{"compound": "HfZrO4", "space_group": "No. 14", "method": "r2SCAN+rVV10", "net moment [μB per atom]": 0.00}
{"compound": "MgPd14Ga", "space_group": "P4/mmm", "method": "r²SCAN", "net moment [μB per atom]": 0.00}
{"compound": "AgZn3InS5", "space_group": "No. 1", "method": "r²SCAN", "net moment [μB per atom]": 0.00}
{"compound": "Hf2NbC3", "space_group": "No. 164", "method": "r²SCAN", "net moment [μB per atom]": 0.00}
{"compound": "Pd21Ge8", "space_group": "No. 88", "method": "r²SCAN", "net moment [μB per atom]": 0.00}
{"compound": "ZrVSn", "space_group": "No. 139", "method": "r²SCAN", "net moment [μB per atom]": 0.00}
{"compound": "MgRh31", "space_group": "No. 221", "method": "r²SCAN", "net moment [μB per atom]": 0.00}
{"compound": "Ti15SbS32", "space_group": "R-3m", "method": "r²SCAN", "net moment [μB per atom]": 0.00}